HSE06 on r²SCAN geometries predicts that an O atom (neighbours Zn at 2.03 Å (which has 4 O), Ga at 2.04 Å (5 O), In at 2.13 Å (4 O), Ga at 2.30 Å (4 O); 2.44 Å from the defect) at an O vacancy (charge +1; the missing O was bonded to 1 Ga and 2 Zn; nearest metals Ga at 1.5 Å, Zn at 2.0 Å, Zn at 2.0 Å, Ga at 2.9 Å and Ga at 3.0 Å) in amorphous InGaZnO₄ generated with a cooling rate of 3 K/ps (remark: not checked against measurements; a learned potential made the glass; this form is never the stable one in HSE06) has a ¹⁷O isotropic hfcc of -82.0 MHz, a smallest-magnitude principal value of the ¹⁷O hyperfine tensor of -70.0 MHz, a principal value of A(¹⁷O) with the second-largest magnitude of -70.0 MHz and a ¹⁷O hyperfine tensor eigenvalue of greatest magnitude of -106 MHz.